Formula; System; Functional; Remark; Energy of the transition state relative to the gas-phase reactant [eV]
surface reaction Ru(acac)2(CO)₂* -> Ru(acac)(CO)₂* + acac* on the (0001) surface of Ru precovered with 12.6 Si per nm²; 1.59 nm² cell, acac: acetylacetonate; r2SCAN+rVV10//rev-vdW-DF2; "the same calculation in rev-vdW-DF2 missed its lab check on clean surfaces' barriers; the layer has a lower arrangement that the search missed; the search may have missed a lower arrangement of the layer; the path may rise further; only an estimate, as no saddle converged"; -0.57